Computed values

* tetragonal InCu₃S₄ in #121: r2SCAN meta-GGA interband ε2 at 0.5 eV 35, interband ε2 at 0.75 eV 14, interband ε2 at 1 eV 5.2, interband ε2 at 1.25 eV 2.1, interband ε2 at 1.5 eV 0.83, interband ε2 at 2 eV 0.45
* trigonal Sn₃As₂Te₆ in #147: r2SCAN+rVV10 interband ε2 at 3 eV 20, interband ε2 at 5 eV 7.3